## amorphous SiO$_{2}$ with 4.1 OH/nm², tricarbonyl(2,3-dimethylbutadiene)ruthenium adsorbed on a full inhibitor layer of butylphosphonic acid (bound by BuPO3H2 + OH* → PC4H10O3* + H2O; 3.4 per nm²), 1.45 nm² cell
transition-state theory on r²SCAN+rVV10 results
remark: not checked against measurements; one patch of a glass that a learned potential made; the slab has a lower form; with estimated vibrations
log10 of the rate coefficient for molecular desorption in s⁻¹ at 150 °C: 12.3